crystal, symmetry, system, theory, remark, defect formation energy [eV]
Si3CGe2, "P3m1, #156", "neutral Ge vacancy defect (site 2 of 2), supercell size: 24 atoms, reference: pure elements", DFT (LDA), doubtful: it includes the strain energy of another functional's geometry, 2.17